crystal	space group	system	theory	band gap (+) or band overlap (−) of the band structure used, in HSE06 with SOC [eV]
tetragonal Al$_2$GeN$_4$Zn	I-4	temperature: 600, bands: hse06, doping: 21	r²SCAN's bands fitted to HSE06's (with spin-orbit coupling)	4.11
hexagonal Mg$_2$Ni$_3$O$_8$	P6$_3$mc	temperature: 600, bands: hse06, doping: 21	r²SCAN's bands fitted to HSE06's (with spin-orbit coupling)	2.06
HfMoTeSe3	P-3m1	temperature: 300, bands: hse06, doping: 20	r²SCAN's bands fitted to HSE06's (with spin-orbit coupling)	0.17
tetragonal As$_2$PtSr$_4$	I-42d	temperature: 600, bands: hse06, doping: 19	r²SCAN's bands fitted to HSE06's (with spin-orbit coupling)	1.41
tetragonal Au$_3$ClCs$_4$	I4/mmm	-	r²SCAN's bands fitted to HSE06's (with spin-orbit coupling)	2.69
CuAuGaAlTe4	I-4	temperature: 600, bands: hse06, doping: 19	r²SCAN's bands fitted to HSE06's (with spin-orbit coupling)	0.54
alpha-germanium(II) sulfide	-	-	r²SCAN's bands fitted to HSE06's (with spin-orbit coupling)	1.69
orthorhombic AgB$_2$CuSe$_4$	P222$_1$	temperature: 900, bands: hse06, doping: 19	r²SCAN's bands fitted to HSE06's (with spin-orbit coupling)	2.41
ScInSe2	R-3m	temperature: 600, bands: hse06, doping: 21	r²SCAN's bands fitted to HSE06's (with spin-orbit coupling)	0.51
tetragonal CuLiTe	I-4c2	temperature: 600, bands: hse06, doping: 21	r²SCAN's bands fitted to HSE06's (with spin-orbit coupling)	1.85
cubic Po$_2$Ru	Pa-3	temperature: 600, bands: hse06, doping: 21	r²SCAN's bands fitted to HSE06's (with spin-orbit coupling)	0.44
trigonal Cu$_3$O$_2$Rb	P-3m1	temperature: 600, bands: hse06, doping: 21	r²SCAN's bands fitted to HSE06's (with spin-orbit coupling)	2.71
NiSiO4	P-3m1	temperature: 600, bands: hse06, doping: 21	r²SCAN's bands fitted to HSE06's (with spin-orbit coupling)	2.71
RaBa2PbTe4	Cmmm	temperature: 600, bands: hse06, doping: 21	r²SCAN's bands fitted to HSE06's (with spin-orbit coupling)	1.94
trigonal As$_2$CaZn$_2$	P-3m1	temperature: 600, bands: hse06, doping: 19	r²SCAN's bands fitted to HSE06's (with spin-orbit coupling)	1.18
orthorhombic ordered Sn$_{0.75}$Ge$_{0.25}$	Pmn2$_1$	temperature: 300, bands: hse06, doping: 20	r²SCAN's bands fitted to HSE06's (with spin-orbit coupling)	0.06
kesterite Cu2ZnGeS4	I-4	-	r²SCAN's bands fitted to HSE06's (with spin-orbit coupling)	2.00
orthorhombic Ba$_3$Bi$_2$O	Pbam	temperature: 300, bands: hse06, doping: 20	r²SCAN's bands fitted to HSE06's (with spin-orbit coupling)	0.38
triclinic Co$_2$Ge$_5$Li$_3$Ni$_3$ScTi$_4$	P1	-	r²SCAN's bands fitted to HSE06's (with spin-orbit coupling)	1.20
rhombohedral ordered In$_{0.5}$Ga$_{0.5}$Te	R3m	temperature: 600, bands: hse06, doping: 19	r²SCAN's bands fitted to HSE06's (with spin-orbit coupling)	0.65
CaTe2	Pa-3	temperature: 600, bands: hse06, doping: 21	r²SCAN's bands fitted to HSE06's (with spin-orbit coupling)	2.50
hexagonal magnesium telluride	P-6m2	-	r²SCAN's bands fitted to HSE06's (with spin-orbit coupling)	-0.46
tetragonal Cu$_2$S$_4$TiZn	I-4	temperature: 600, bands: hse06, doping: 21	r²SCAN's bands fitted to HSE06's (with spin-orbit coupling)	1.79
hexagonal yttrium monobismuthide	P-6m2	-	r²SCAN's bands fitted to HSE06's (with spin-orbit coupling)	-0.07